Computed values

GGA-PBEsol predicts that Ba₂LiGaO₄ (#123) has a me* of 0.31 mₑ.